First-principles data

Compound	Symmetry	System	Theory	Result
SnGeSi₄O₁₂	C2	+2% biaxial strain in (001), no Poisson relaxation	PET-OMat-S (machine-learned potential)	strain energy Es 3.280 meV atom⁻¹; average in-plane stress (tensile positive) 1.796 GPa
Sn₂O₃	P2₁/c	-	GGA-PBEsol	average volume per atom 14 Å^3/atom
Co₂Ni₃Si₁₀	C2/m	(001) plane strained biaxially by -2%	PET-OMat-S (machine-learned potential)	strain energy Es 6.457 meV atom⁻¹; average in-plane stress (tensile positive) -4.099 GPa
wurtzite BN	-	-	GGA-PBEsol	C33 1052 GPa; C44 333.1 GPa